DFT results

At the HSE06 level, KSrAg2Te4 (Cc) shows a magnetic moment per atom of 0.00 Bohr magnetons per atom.
According to r²SCAN, Nb3Fe20B6 (Fm-3m) has a magnetic moment per atom of 1.48 Bohr magnetons per atom.
At the r²SCANh level, LaZrSbO6 (Pna21) shows a magnetic moment per atom of 0.00 Bohr magnetons per atom.
At the r²SCAN level, orthorhombic LaGaO3 (Pnma) shows a magnetic moment per atom of 0.00 Bohr magnetons per atom.